compound & system & method & remark & quadrupole coupling C_Q of ¹¹⁵In [MHz] \\
\hline
a-InGaZnO4 at a low density of 5.24 g/cm³ & In atom (bonded to 5 O at 1.99 to 2.35 Å), defect-free, quenched sample 4 & LAK on r2SCAN geometries & such values missed their lab check, which had only other elements; a learned potential made the glass; the sign means little, as η is near 1 & -219 \\